Simulation summary

Task: estimate the isotropic Eliashberg theory in PBEsol result for Nb2GeH2 (#139).
Answer: superconducting temperature by isotropic Eliashberg theory 4.6 K

Task: estimate the isotropic Eliashberg theory in PBEsol result for Nb2GeB2 (P-6m2).
Answer: superconducting temperature by isotropic Eliashberg theory 0.2 K

Task: estimate the isotropic Eliashberg theory in PBEsol result for Ra3Pd2AgHg3 (#189).
Answer: superconducting temperature by isotropic Eliashberg theory 0.3 K

Q: What does isotropic Eliashberg theory in PBEsol give for ThHg (#123)?
A: The superconducting temperature by isotropic Eliashberg theory is 0.4 K.

Q: What does isotropic Eliashberg theory in PBEsol give for Rh2IrO6 (#12)?
A: The superconducting temperature by isotropic Eliashberg theory is 0.0 K.

Q: What does isotropic Eliashberg theory in PBEsol give for AcTc4Ge2 (#65)?
A: The superconducting temperature by isotropic Eliashberg theory is 1.0 K.

Q: What does isotropic Eliashberg theory in PBEsol give for SrPtTl2 (#63)?
A: The superconducting temperature by isotropic Eliashberg theory is 0.5 K.

Task: estimate the isotropic Eliashberg theory in r2SCAN result for ThOs2Ge2 (#139).
Answer: superconducting temperature by isotropic Eliashberg theory 0.2 K